Calculated properties

a 6-atom Ag cluster on monolayer MoSe2, lowest flat-lying form by r²SCAN+rVV10 (remark: the flat form isn't level) -> d$_{min}$(Ag-Ag) in the cluster 2.67 Å, distance to the nearest surface Se atom 2.67 Å, net Bader charge of the cluster 0.26 e, sum of the Hirshfeld spin moments of the cluster atoms 0.0 μB, adhesion energy relative to the free cluster frozen in its supported geometry (positive = bound) 2.25 eV